The reaction Si2H6(g) → Si2H5* + H* (dissociative adsorption; Si2H5 goes to the Ge atom and H to the Si atom) at neighbouring atoms of two dimers in one row (bare Si and bare Ge) on clean Si(001)-2×1 (2.36 nm² cell) was studied in r²SCAN+rVV10 (remark: a state with two lone dangling bonds may have a lower, spin-polarized form), where its product-state bond length of the newly formed Si–Ge bond equals 2.38 angstrom and its product-state bond length of the newly formed H–Si bond equals 1.49 angstrom.
Within r²SCAN+rVV10, the reaction SiH4(g) + H* → SiH3* + H2(g) (exchange with a surface group; the molecule's Si atom gives one of its own H atoms to the leaving group, and takes the surface's) at a surface Ge atom on hydrogen-covered germanium (111) surface (1.25 nm² cell) is found to have a product-state bond length of the newly formed Si–Ge bond of 2.38 angstrom and a product-state bond length of the newly formed Si–H bond of 1.49 angstrom.